Calculated properties

1. Cs4 Cu1 Rb1 Sb2 [R-3m], -1% uniaxial strain along [1-100]: DFT (PBEsol) strain energy Es 0.152 meV per atom, tension-positive uniaxial stress -0.102 GPa
2. N8 Pb3 Si3 [P-6], +0.8% biaxial strain in the (0001) plane: DFT (r2SCAN) strain energy Es 1.094 meV per atom, direction-averaged in-plane stress σip (positive for tension) 1.905 GPa
3. S1 Se1 Zn2 [Cm], -1% uniaxial strain along [100]: Stillinger-Weber (force field) strain energy Es 0.535 meV per atom, tension-positive uniaxial stress -0.782 GPa
4. Ce2 Cu1 Ru1 Si2 [P-4m2], +0.75% biaxial strain in the (001) plane: SevenNet-l3i5 (machine-learned potential) strain energy Es 0.950 meV per atom, direction-averaged in-plane stress σip (positive for tension) 1.048 GPa
5. Ca1 Cu4 Mg2 Sr1 [P4/mmm], +1% uniaxial strain along [100]: PET-OMAD-S (machine-learned potential) strain energy Es 0.165 meV per atom, tension-positive uniaxial stress 0.287 GPa
6. H2 I4 K1 Rb1 [I422], +3% uniaxial strain along [100]: DFT (PBEsol) strain energy Es 1.216 meV per atom, tension-positive uniaxial stress 0.397 GPa
7. Ag1 Au4 Ba2 Sb3 [P-4m2], +2.25% uniaxial strain along [110], other dimensions held: MACE-MPA-0 (machine-learned potential) strain energy Es 2.506 meV per atom, tension-positive uniaxial stress 1.308 GPa
8. O6 Sr2 Ti1 W1 [C2/m], -0.8% uniaxial strain along [100]: SevenNet-l3i5 (machine-learned potential) strain energy Es 0.756 meV per atom, tension-positive uniaxial stress -0.845 GPa
9. F6 Nb1 Zn1 [Fm-3m], -1.5% biaxial strain in the (001) plane, other dimensions held: PET-MAD-S 1.6 (machine-learned potential) strain energy Es 5.387 meV per atom, direction-averaged in-plane stress σip (positive for tension) -3.858 GPa
10. Br1 Cs1 O3 U1 [P21/m], +3% uniaxial strain along [010]: DFT (PBEsol) strain energy Es 5.101 meV per atom, tension-positive uniaxial stress 2.261 GPa
11. Nb5Mo [P4/mmm], +5.4% shear strain between [001] and [110]: MACE-MPA-0 (machine-learned potential) strain energy Es 0.174 meV per atom, shear stress 0.291 GPa
12. Cd1 O4 Zn3 [P-4m2], -2.25% biaxial strain in the (001) plane: WC strain energy Es 3.553 meV per atom, direction-averaged in-plane stress σip (positive for tension) -2.034 GPa
13. Ti3InN [Pm-3m], -2.4% biaxial strain in the (111) plane: PET-OMat-S+D3(BJ) (machine-learned potential) strain energy Es 10.99 meV per atom, direction-averaged in-plane stress σip (positive for tension) -5.348 GPa
14. Pt [R-3m], -1% biaxial strain in the (0001) plane: MEAM (force field) strain energy Es 3.507 meV per atom, direction-averaged in-plane stress σip (positive for tension) -3.811 GPa
15. C6 Hf1 Si4 Zr1 [Cm], +2% biaxial strain in the (001) plane, other dimensions held: SevenNet-l3i5 (machine-learned potential) strain energy Es 11.97 meV per atom, direction-averaged in-plane stress σip (positive for tension) 7.666 GPa
16. As2 Ba1 Mn1 O2 Sr1 Zn2 [I4mm], +1% biaxial strain in the (001) plane: MACE-MPA-0 (machine-learned potential) strain energy Es 1.665 meV per atom, direction-averaged in-plane stress σip (positive for tension) 1.391 GPa